Computed values

DFT-PBEsol gives AuNiSb$_2$ (space group P-3m1, No. 164) a bulk modulus of 110 GPa.
DFT (LDA) gives ZnFeSe2 (space group P-4m2) (remark: not the ground state) a volume of 18.9 Å³ per atom.
GFN1-xTB (tight binding) predicts that B$_2$NP (space group I-42d, No. 122) (-2.4% biaxial strain in the (001) plane) has a volume of 8.4 Å³ per atom.
DFT (LDA) predicts that Ca$_4$Cu$_2$SbAsBi$_2$ (space group Cm, No. 8) (remark: doubtful: it includes the strain energy of another functional's geometry) has a formation energy of -0.68 eV per atom.
MACE-MPA-0 (machine-learned potential) gives Ag$_2$ZnSiS$_2$TeSe (space group Cm, No. 8) a bulk modulus of 46 GPa.
DFT-HSE06 predicts that NiAu$_2$Sn$_2$ (space group P-6m2, No. 187) has a formation energy of -0.13 eV per atom.
AM05 gives Nb2VMo (space group Fm-3m) a volume of 15.7 Å³ per atom.
MACE-MPA-0 (machine-learned potential) gives Sn$_6$S$_5$Se (space group P-3m1, No. 164) a shear modulus (Hill average) of 20.47 GPa, a Young's modulus (Hill average) of 54.69 GPa, an elastic constant C11 of 81.39 GPa, an elastic constant C12 of 37.08 GPa, an elastic constant C13 of 47.79 GPa and an elastic constant C33 of 71.65 GPa.
DFT-HSE06 gives CdZnTe$_2$ (space group P3m1, No. 156) (remark: doubtful) a calculated smallest direct gap of 0.210 eV.
DFT-r2SCAN predicts that ZrSi$_3$C$_4$ (space group P-4m2, No. 115) has a lowest optical phonon at the zone centre (negative if imaginary) of 135.4 cm⁻¹.
HSE06+BSE gives MgZnO$_2$ (space group Pmn2$_1$, No. 31) a refractive index at 589 nm with excitons of 1.919.
DFT-PBEsol predicts that Cd$_3$Sc$_3$As$_3$SeS$_2$ (space group Cm, No. 8) (remark: doubtful: it relaxed to a cell whose proportions differ from the given one's by over 8%) has a longitudinal speed of sound in a polycrystal of 4.019 km/s, a transverse speed of sound in a polycrystal of 1.552 km/s and an elastic Debye temperature of 175.3 K.
DFT-r2SCAN gives Cs2Pt3Se4 (space group Fmmm) a highest zone-centre vibration of the computed cell of 236.5 cm⁻¹.
DFT-PBEsol predicts that TiNbTa$_4$ (space group F-43m, No. 216) has a density of states within about 0.2 eV of the Fermi level of 1.597 states/eV per atom, a shear modulus (Hill average) of 45.68 GPa, a Young's modulus (Hill average) of 126.3 GPa, an elastic constant C11 of 234.7 GPa, an elastic constant C12 of 150.6 GPa and an elastic constant C44 of 48.24 GPa.
PET-OMat-S (machine-learned potential) predicts that YTiWIr$_2$ (space group I-4m2, No. 119) has a shear modulus (Hill average) of 53.31 GPa, a Young's modulus (Hill average) of 144.5 GPa, an elastic constant C11 of 243.9 GPa, an elastic constant C12 of 121.2 GPa, an elastic constant C13 of 130.5 GPa and an elastic constant C33 of 242.0 GPa.
mBEEF predicts that AlPOTeSe$_2$ (space group P1, No. 1) (remark: doubtful) has an electron effective mass of 0.93 electron masses.
HISS predicts that L12 TiPd$_3$ has a mean Fermi velocity of 3.288 10⁵ m/s.
PET-MAD-S 1.6 (machine-learned potential) gives Si$_5$Ge$_3$ (space group Cm, No. 8) a volume of 21.1 Å³ per atom.
HISS gives Sr2Cr3As2O2 (space group I-4m2) (at 4 GPa) a volume of 16.2 Å³ per atom.
DFT-r2SCAN gives MgScCu2 (space group P63/mmc) a bulk modulus of 87 GPa.
DFT-PBEsol gives LaSc$_2$NSe$_2$ (space group P-3m1, No. 164) a density of states within about 0.2 eV of the Fermi level of 0.418 states/eV per atom, a shear modulus (Hill average) of 60.66 GPa, a Young's modulus (Hill average) of 152.9 GPa, an elastic constant C11 of 165.7 GPa, an elastic constant C12 of 65.03 GPa and an elastic constant C13 of 76.03 GPa.
rev-vdW-DF2 gives Sn$_2$Cd$_4$SeTe$_5$ (space group P3m1, No. 156) a formation energy of -0.33 eV per atom.
DFT-PBEsol predicts that Zr$_8$In (space group I4/mmm, No. 139) has an elastic constant C33 of 117.3 GPa, an elastic constant C44 of 59.18 GPa, a Poisson's ratio (Hill average) of 0.336, a longitudinal speed of sound in a polycrystal of 4.576 km/s, a transverse speed of sound in a polycrystal of 2.272 km/s and an elastic Debye temperature of 270.9 K.
rSCAN predicts that Be$_5$Ti (space group P6/mmm, No. 191) has a density of states within about 0.2 eV of the Fermi level of 0.300 states/eV per atom.
r2SCAN+D3(BJ)-ATM gives LiAgTa$_2$O$_6$ (space group R3, No. 146) a formation energy of -2.58 eV per atom.
DFT-HSE06 predicts that Ca$_3$BeN$_2$O (space group P4/mmm, No. 123) has a calculated band gap of 2.29 eV.
PBEsol+DMFT gives Hf3VCN3 (space group I4mm) (remark: not the ground state) a calculated band gap of 0.00 eV.
PET-MAD-S 1.6 (machine-learned potential) gives Be$_4$CdZn$_3$Se$_8$ (space group P3m1, No. 156) a lowest optical phonon at the zone centre (negative if imaginary) of 27.45 cm⁻¹, a mean lattice thermal conductivity at 300 K of 10.52 W/(m K), a lattice thermal conductivity across the c axis at 300 K of 12.89 W/(m K), a lattice thermal conductivity along the c axis at 300 K of 5.778 W/(m K) and a mean lattice thermal conductivity at 300 K with a single isotope of each element of 11.29 W/(m K).
DFT-PBEsol gives chalcopyrite CuGaS$_2$ a formation energy of -0.62 eV per atom.
rVV10 gives Ge$_2$Bi$_2$Se$_5$ (space group R3m, No. 160) a lowest optical phonon at the zone centre (negative if imaginary) of 23.31 cm⁻¹.
mBEEF predicts that TiNi$_2$P$_2$ (space group P-3m1, No. 164) has a formation energy of -0.77 eV per atom.
DFT-HSE06 gives AlVO$_4$ (space group F-43m, No. 216) a lattice constant a of 7.923 Å, a density of 1.895 g/cm³ and a mean distance to the nearest neighbour of 1.696 Å.